Calculated properties

## La<sub>2</sub>NCl<sub>3</sub> (P4<sub>2</sub>/mcm, #132)
r2SCAN+rVV10 results
density: 4.56 g/cm³
energy above competing phases: 100 meV/atom
cohesive energy: 5.38 eV/atom

## ordered Cs<sub>0.5</sub>Li<sub>0.5</sub>MnSb (P4mm, #99)
r2SCAN+rVV10 results
density: 4.56 g/cm³
cohesive energy: 2.97 eV/atom